First-principles data

Ga5P2As2Sb (R3m) by MACE-MPA-0 (machine-learned potential) -> c44 30.73 GPa, Poisson's ratio ν_H in the Hill approximation 0.279, H_V (empirical estimate) 4.995 GPa, v_L (polycrystal) 4.743 km/s, speed of sound (shear waves, polycrystal) 2.627 km/s, Debye temperature (elastic) 303.6 K